| crystal | case | method | remark | result |
|---|---|---|---|---|
| one V atom on unsupported 1T-PtSe2 monolayer with one missing Pt atom | transition-state structure for through-plane migration across the sheet | r2SCAN+rVV10 | the top is a crossing of two electronic states | energy cost of deforming the sheet 1.31 eV |
| isolated S atom on free-standing 1L h-BN with a hexagonal six-atom pore whose 6 rim atoms are each bonded to one H | at the TS for diffusion through the layer | r2SCAN+rVV10 | bonds of the sheet break open | substrate deformation energy 6.10 eV; net spin magnetisation 0.00 Bohr magnetons |